| crystal | symmetry | system | experiment | method | result |
|---|---|---|---|---|---|
| magnesium zinc oxide MgZnO₂ | #65 | started as Cmmm (form 1) | - | DFT-LDA | lowest optical phonon at the zone centre (negative if imaginary) 67.01 cm⁻¹; mean electronic relative permittivity 3.543 |
| Pt-Al compound Pt₂Al₃ | #164 | - | - | PET-OMat-S (machine-learned potential) | lowest optical phonon at the zone centre (negative if imaginary) 105.5 cm⁻¹ |
| Cs₂Au₂Br₅F | #42 | - | - | PET-MAD-S 1.6 (machine-learned potential) | lowest optical phonon at the zone centre (negative if imaginary) -36.38 cm⁻¹ |
| thorium silicide Th₃Si₂ | #127 | +2% biaxial strain in the (100) plane | - | DFT (PBEsol) | lowest optical phonon at the zone centre (negative if imaginary) 63.24 cm⁻¹ |
| hexagonal-diamond Ge | - | +1.2% shear strain between [11-20] and [0001] | - | AM05 | lowest optical phonon at the zone centre (negative if imaginary) 44.65 cm⁻¹ |
| LiCl | P63mc | - | - | DFT (PBE) | lowest optical phonon at the zone centre (negative if imaginary) 73.53 cm⁻¹ |
| Ta2NbRu3 | P4/mmm | - | - | MACE-MPA-0 (machine-learned potential) | lowest optical phonon at the zone centre (negative if imaginary) 51.54 cm⁻¹ |
| W₂TeSe₃ | - | sheet | - | r2SCAN meta-GGA | lowest optical phonon at the zone centre (negative if imaginary) 89.40 cm⁻¹ |
| GeSi9 | Imm2 | - | - | PET-OMAD-S (machine-learned potential) | lowest optical phonon at the zone centre (negative if imaginary) 92.97 cm⁻¹ |
| Ag₂La₂Si₃O₁₀ | #139 | - | - | MACE-MPA-0 (machine-learned potential) | lowest optical phonon at the zone centre (negative if imaginary) 35.66 cm⁻¹ |
| wurtzite SnC | - | - | - | DFT (PBE) | lowest optical phonon at the zone centre (negative if imaginary) 97.56 cm⁻¹ |
| cubic SrHfO₃ | #221 | - | - | r2SCAN meta-GGA | lowest optical phonon at the zone centre (negative if imaginary) 43.84 cm⁻¹ |
| W₂MoGe₃Si₃ | #8 | - | - | SevenNet-0 (machine-learned potential) | lowest optical phonon at the zone centre (negative if imaginary) 68.01 cm⁻¹ |
| Zr₂Ti₂CN₃ | #166 | - | - | MACE-MPA-0 (machine-learned potential) | lowest optical phonon at the zone centre (negative if imaginary) 118.2 cm⁻¹ |
| tin platinum selenide SnPtSe₄ | - | sheet, +0.5% biaxial strain in its plane | - | DFT (PBEsol) | lowest optical phonon at the zone centre (negative if imaginary) 78.08 cm⁻¹ |
| Bi | #129 | at 4.5 GPa | - | DFT-LDA | lowest optical phonon at the zone centre (negative if imaginary) 26.46 cm⁻¹ |
| rutile RuO₂ | - | at 3 GPa | - | WC | lowest optical phonon at the zone centre (negative if imaginary) 162.8 cm⁻¹ |
| MgS | P63mc | - | MgS (Fm-3m): refractive index 2.271 (at 589 nm, 298 K); MgS (rock-salt, Fm-3m): electronic permittivity 5.11 | DFT (PBEsol) | lowest optical phonon at the zone centre (negative if imaginary) 33.20 cm⁻¹; mean electronic relative permittivity 4.118; long-wavelength refractive index (mean over directions) 2.029; birefringence (extraordinary less ordinary index) 0.007 |
| sphalerite-type CdTe | - | +2.4% uniaxial strain along [001] | - | PET-OMat-S+D3(BJ) (machine-learned potential) | lowest optical phonon at the zone centre (negative if imaginary) 138.6 cm⁻¹ |
| Pb3SSe2 | P-3m1 | - | - | PET-MAD-S 1.6 (machine-learned potential) | lowest optical phonon at the zone centre (negative if imaginary) 39.75 cm⁻¹ |
| BiAl3O6 | R3 | - | - | r2SCAN meta-GGA | lowest optical phonon at the zone centre (negative if imaginary) 132.3 cm⁻¹ |
| rosiaite-type SrSb₂O₆ | - | - | - | DFT (PBE) | lowest optical phonon at the zone centre (negative if imaginary) 117.4 cm⁻¹; mean electronic relative permittivity 3.459; long-wavelength refractive index (mean over directions) 1.860; birefringence (extraordinary less ordinary index) -0.195 |
| zirconium tin sulfide ZrSnS₄ | #10 | at 1.5 GPa | - | DFT-LDA | lowest optical phonon at the zone centre (negative if imaginary) 48.52 cm⁻¹ |
| Ge3Sn3N8 | P-6 | - | - | r2SCAN meta-GGA | lowest optical phonon at the zone centre (negative if imaginary) -58.28 cm⁻¹ |